HSE06 on r2SCAN+rVV10 geometries predicts that hexagonal GaN (layered, sheets fixed flat) with an average Sc cation-site occupancy of 33.3% and the dopants in successively filled adjacent layers perpendicular to c (stress-free, Ga32Sc16N48 cell) (remark: not checked against measurements) has a valence band top measured from that of the wurtzite phase, using anion alignment of 0.63 eV and a ΔEc relative to wurtzite (anion-aligned) of -0.20 eV. LAK on r2SCAN geometries gives an In atom (bonded to 6 O; to 5 O without the defect; 2.94 Å from the defect) at interstitial H (charge -1; as a hydroxyl; nearest metals In at 2.6 Å, Ga at 2.7 Å, In at 2.8 Å, In at 2.9 Å and In at 2.9 Å) in amorphous In-Ga-Zn oxide (In:Ga:Zn = 2:2:1) (remark: such values missed their lab check, which had only other elements; a learned potential made the glass; the structure isn't a minimum in HSE06; metals trap two of the electrons, and in HSE06 such forms are almost never as stable as charge +1; includes a lasting rearrangement of the glass; the sign means little, as η is near 1) a ¹¹⁵In NQCC (C_Q) of 178 MHz. HSE06+rVV10 on r2SCAN+rVV10 geometries predicts that free-standing monolayer 1H-MoS₂ with a 21.8°, S-S-bonded 5-7 tilt boundary and one adsorbed In atom (where it lands, in a periodic sheet of 120 atoms) (remark: the cell has a second, opposite boundary; the spin state depends on the k-mesh) has an ε_HOMO relative to E_vac on the atom's side of -5.51 eV and a LUMO energy referenced to vacuum at the atom-bearing face of -5.13 eV. r2SCAN-D4//ωB97X-D3(BJ) predicts that gaseous HfBr (name: hafnium monobromide) (remark: not checked against measurements; includes a large, rough spin-orbit shift) has a VIE of 6.86 eV and an adiabatic ionization energy of 6.75 eV. r2SCAN + transition-state theory with r2SCAN vibrations gives a vacancy on the Cu sublattice in CuAl (#12) (cell with β = 125°) (remark: this method missed its lab check on diffusion in compounds; the path runs obliquely to this direction) a lg D of the migrating defect in the [001] direction (c axis), D in cm² s⁻¹, 300 °C of -13.8. LAK on r2SCAN geometries predicts that an O atom (bonded to 4 In at 2.17 to 2.28 Å) in a-In-Zn-O (cation ratio In:Zn = 5:1) (defect-free, quenched sample 1) (remark: such values missed their lab check; a learned potential made the glass) has a ¹⁷O quadrupolar coupling constant C_Q of 2.74 MHz. HSE06 hybrid DFT gives platinum-electrode stack, Pt(111)/a-HfO₂/Pt(111), with one oxygen vacancy (3.5 Å from the electrode's outer plane at interface 1, in the amorphous HfO2, at a site bonded to 3 Hf, 9.9×10¹³ per cm²) (remark: one site in one model; includes another atom's leaving its site; run without spin) a Bader charge transfer from defect to electrode, in electrons gained by the electrode of 0.82. rev-vdW-DF2 predicts that the step SiF* + H* → HF* + Si* on the (211) facet of Rh (remark: not checked against measurements) has a reaction energy E_rxn, non-interacting separate adsorbates of 1.65 eV. RPBE on r2SCAN geometries predicts that vacancy-assisted Ru migration in WSi₂ (#139) (on W's site, paired with a vacancy of W) (remark: not checked against measurements; an upper bound; activation energies built on it missed their lab check) has a migration barrier within the (001) plane of 6.42 eV, an upper limit on the migration energy for diffusion in all three dimensions of 7.94 eV and a peak energy of the highest impurity–vacancy exchange step, measured from the most strongly bound impurity–vacancy pair of 4.73 eV. r2SCAN meta-GGA predicts that a Zn atom (neighbours O at 1.99, 2.00, 2.07, 2.12 and 2.16 Å; nearest metal Zn at 3.03 Å; 4.48 Å from the defect) at interstitial H (charge 0; as H on metal; nearest metals Zn at 1.7 Å, Zn at 1.7 Å, Zn at 2.6 Å, Zn at 2.8 Å and Zn at 3.1 Å) in non-crystalline In–Ga–Zn oxide with [In]:[Ga]:[Zn] = 2:1:3 (remark: a learned potential made the glass; the isotropic part lacks core polarization; this form is never the stable one in HSE06) has a ⁶⁷Zn Fermi contact coupling constant of -15.8 MHz, a ⁶⁷Zn hyperfine coupling Axx (smallest-magnitude principal value) of -11.8 MHz, an intermediate-magnitude ⁶⁷Zn A-tensor principal component of -14.6 MHz and a ⁶⁷Zn hyperfine coupling Azz (largest-magnitude principal value) of -21.0 MHz. r2SCAN meta-GGA gives polar orthorhombic Hf₀.₅Zr₀.₅O₂ (space group Pca2₁) (clamped to the polar phase's (111) plane at -1% biaxial strain, in its own lowest orientation, one quasi-random Hf16Zr16O64 cell) (remark: not checked against measurements) a min(apc, bpc, cpc) of 5.034 Å, a pseudocubic lattice parameter bpc, with apc ≤ bpc ≤ cpc of 5.062 Å and a pseudocubic long-axis length of 5.240 Å. rev-vdW-DF2//r2SCAN+rVV10 gives the reaction O-H* + MoCl5 → O-MoCl4* + HCl at a full inhibitor layer of (dimethylamino)trimethylsilane (bound by SiMe3(NMe2) + H* → SiC3H9* + C2H7N; 3.9 per nm²), less one molecule per cell, on a-Ta₂O₅ with a surface OH coverage of 4.7 per nm² (1.27 nm² cell) (remark: not checked against measurements; a product has no bond to the surface, and might desorb; a surface atom is drawn up, over an unknown barrier; one patch of a glass that a learned potential made; the slab has a lower form) an overall reaction energy, separated reactants to separated products of 0.81 eV. DD-r2SCAN gives C on O's site next to Mg on Hf's site in HfO2 (Pca21) (in its lowest form at each charge) (remark: its two charges lie on unlike sites or axes; not checked against measurements) an ε(+4/+2) − Ev of 2.73 eV, a pressure coefficient of the (+4/+2) charge transition level with respect to the valence band edge of -7 meV/GPa and a pressure coefficient of EC − ε(+4/+2) of 18 meV/GPa. ωB97M-V//ωB97X-D3(BJ) gives the gas-phase dissociative ionization e⁻ + PCl5 → PCl4⁺ + Cl + 2 e⁻ (remark: not checked against measurements) a thermochemical threshold at 0 K of 9.22 eV. HSE06 hybrid DFT predicts that ZrO₂ in the tetragonal P42/nmc phase with 3.12% lutetium and 3.12% tantalum substitution on the cation sublattice (stress-free, one quasi-random Zr30LuTaO64 cell) (remark: not checked against measurements) has a ⟨ε∞⟩ of 4.73. r2SCAN meta-GGA gives the O atom (of those within 4 Å) whose 1s level changes most at interstitial H (charge -1) in a-In-Ga-O (cation ratio In:Ga = 1:1) (remark: such values missed their lab check; a learned potential made the glass; some sites include a lasting rearrangement of the glass; most sites probably have a lower form) a ¹⁷O NMR quadrupolar coupling magnitude abs(C_Q), averaged over 16 sites of 3.91 MHz, an unsigned ¹⁷O QCC (C_Q), min. over 16 sites of 1.66 MHz, an upper end of the range of ¹⁷O C_Q magnitudes across 16 sites of 5.85 MHz, a SD (1σ) of abs(C_Q) for ¹⁷O over 16 sites of 1.31 MHz, a ¹⁷O C_Q magnitude (mean of the 5 sites with 2 In and 1 Ga neighbors) of 4.21 MHz and a ¹⁷O C_Q magnitude (mean of the 6 sites with 1 In and 2 Ga neighbors) of 4.87 MHz. DD-RSH-CAM predicts that Sn replacing Y in rhombohedral YOF (#166) (remark: the host's gap may be too wide; this method missed its lab check) has an ε(+1/-1) − Ev of 4.98 eV and an Ec − ε(+1/-1) of 3.54 eV. HISS + transition-state theory with a kT/h prefactor predicts that an N vacancy near the interface of SiO₂ deposited on the polar faces of GaN (1.3 Å into the GaN from interface 1, the Ga face, (0001), of GaN against SiO2, total charge +1, reaction: the N vacancy + H2 → 2 H on its cations) (remark: one path at one site in one model; not checked against measurements) has a log10 of the forward rate constant (s⁻¹) from the ZPE-corrected barrier at 125 °C of -5.5, a log10 of the forward rate constant (s⁻¹) from the ZPE-corrected barrier at 400 °C of 2.2, a log10 of the ZPE-corrected reverse rate constant in s⁻¹ at 125 °C of -15.2 and a log10 of the ZPE-corrected reverse rate constant in s⁻¹ at 400 °C of -3.5. r2SCAN on r2SCAN+rVV10 geometries predicts that one triplet O2 molecule in amorphous SiO2 (at one cell's lowest site, centred 3.03 Å from the nearest atom of the undisturbed glass, closest contact O to O 3.00 Å) (remark: not checked against measurements; a learned potential made the glass; the search can miss sites where the gas takes an electron or reacts) has a ΔE_sol (free gas → dissolved state, negative if exothermic) of -0.07 eV. ωB97M-V//ωB97X-D3(BJ) gives the reaction InF₃⁺(g) → InF₂(g) + F⁺(g) (remark: not checked against measurements) a ΔE of dissociation at 0 K of 8.85 eV. HSE06 hybrid DFT predicts that an As dangling bond (back-bonded to two Ga and one In) with added F near the Al₂O₃/In₀.₅Ga₀.₅As(110) interface (1.0 Å into the In0.5Ga0.5As from interface 2, the lower (110) face of In0.5Ga0.5As against Al2O3) (remark: one site in one model; a metastable level; a lower structure may be missing; the passivant also bonds to other atoms; the passivant doesn't stay bonded at the defect; the defect moves or rebonds away from this site; its depth differs with its charge; this method missed its lab check) has a (0/-1) charge transition level above the VBM of In₀.₅Ga₀.₅As of 0.36 eV. a collision-limit estimate on PBE0-D3(BJ) predicts that the gas-phase reaction Ga(iPr)Cl2 → GaCl2 + iPr (remark: not checked against measurements) has an upper-bound log10 k(p→∞) at 200 °C, with k in s⁻¹ of -9.9, an upper-bound log10 k(p→∞) at 300 °C, with k in s⁻¹ of -4.8 and an upper-bound log10 k(p→∞) at 400 °C, with k in s⁻¹ of -1.2. ωB97X-D3(BJ) gives gaseous SnCl3(acac) (name: (acetylacetonato)trichlorotin) a Cl-Sn-O bond angle (min.) of 85 °, a maximum bond angle θ(Cl-Sn-O) of 170 ° and an angle O-Sn-O of 83 °. r2SCAN+rVV10 predicts that the reaction Si-O + HCl → Si-Cl + H-O of one molecule with one Si-O bond in organosilicate glass (SiCOH) with CH3/Si = 1/3 (Si₃₀C₁₀O₅₅H₃₀ model) (at one 1.65 Å bond picked for a low transition state, with the attacked Si bonded to 3 O and 1 C, and the leaving O to 2 Si at an angle of 122° to the bond) (remark: this method missed its lab check on reaction energies; the glass is a bond-switching model) has a ΔG of reaction at 25 °C, 1 bar per gas of 0.72 eV, a ΔG of reaction at 400 °C, 1 bar per gas of 1.26 eV and a ΔG of reaction at 900 °C, 1 bar per gas of 1.94 eV. RPBE//rev-vdW-DF2 gives chain-C6 adsorbed on Mo(110) (chain-C6: a chain of bare carbon atoms) (remark: the same calculation in rev-vdW-DF2 missed its lab check) a formation energy w.r.t. CH₄(g) + H₂(g) of 8.49 eV. RPBE gives O at the Ir(111)/Ti(0001) coincidence interface (one solute atom per 1.02 nm², matched at 16:13 surface cells, rotated by 13.9°, Ti strained by 2.7% and 2.7%) (remark: the same calculation in r2SCAN missed its lab check; an idealized interface, with no sites tried inside the Ti; the interface's composition is only metastable; a lower structure may exist; a lower, rearranged form isn't counted; the conductor would break within itself first) a change in ideal work of separation per segregant atom, Rice-Wang thermodynamic model, segregant on the Ti fracture surface (negative if embrittling) of -1.46 eV. r2SCAN meta-GGA predicts that an O vacancy in a stack of amorphous Al2O3 between Ru(0001) electrodes (5.5 Å from the electrode's outer plane at interface 2, in the amorphous Al2O3, at a site bonded to 3 Al, 10.5×10¹³ per cm²) (remark: one site in one model; the charge is unsure) has a charge state q(EF = EF,electrode) of 2 e. RPBE//rev-vdW-DF2 gives CH3CHNCH3 adsorbed on Ru(10-11) (remark: the same calculation in rev-vdW-DF2 missed its lab check) an Ead (negative = bound) of -0.81 eV and a ΔE_form with CH₄, NH₃ and H₂ gases as the energy reference of 3.00 eV. transition-state theory on RPBE with r2SCAN+rVV10's prefactor gives an isolated Ru adatom on Cu(111) with 25% Sb in the top layer (remark: not checked against measurements; the adatom is metastable, as it's lower once it enters or rearranges the surface; the added element's arrangement is assumed) a k_hop per path along the easiest direction (T = 25 °C) of 1.6e+06 s⁻¹, a k_hop per path along the easiest direction (T = 100 °C) of 2.8e+07 s⁻¹, a k_hop per path along the easiest direction (T = 250 °C) of 7.3e+08 s⁻¹ and a k_hop per path along the easiest direction (T = 400 °C) of 4.4e+09 s⁻¹. transition-state theory on ωB97M-V//r2SCAN+rVV10 gives the reaction SiMe3Cl → SiMe3* + Cl* (SiMe3Cl = chlorotrimethylsilane) on amorphous Al2O3 with 7.2 OH per nm² (1.11 nm² cell, gas at 10 Pa) (remark: r2SCAN+rVV10 missed its lab check on sticking probabilities; one patch of a glass that a learned potential made; the product can fall back, so it assumes a further step that takes 1 s; the slab has a lower form; with estimated vibrations) a log10 of the net turnover frequency in s⁻¹ at 150 °C, neglecting competing reactions of -9.2, a log10 of the net turnover frequency in s⁻¹ at 250 °C, neglecting competing reactions of -10.2, a log10 of the net turnover frequency in s⁻¹ at 350 °C, neglecting competing reactions of -10.9 and a log10 of the net turnover frequency in s⁻¹ at 450 °C, neglecting competing reactions of -11.4. ωB97M-V/SMD//B3LYP-D4 with no outer waters and a literature proton hydration energy gives the reaction [AsO(OH)₂]⁻(aq) ⇌ [AsO₂(OH)]²⁻(aq) + H⁺(aq) (remark: this method missed its lab check; the method's mean absolute error on like measurements is 4.1 log units) a dissociation constant (pKa, 25 °C) of 22.3 and a ΔrG⦵(25 °C) of 127.3 kJ mol⁻¹. HSE06-D3(BJ)//r2SCAN+rVV10 predicts that the reaction O-H* + O-SiCl3* → (O)2SiCl2* + HCl (later ligand exchange; following O-H* + SiCl4 → O-SiCl3* + HCl; the grafted Si is bonded to one O of the surface) on OH-terminated amorphous InGaZnO₄ (6.9 OH/nm²) (1.16 nm² cell) (remark: not checked against measurements; may be largely strain; one patch of a glass that a learned potential made) has an overall reaction energy, products separated of 0.19 eV, a reaction energy to the adsorbed products, before desorption of -0.29 eV and an energy cost of desorbing the gaseous product from the surface of 0.48 eV.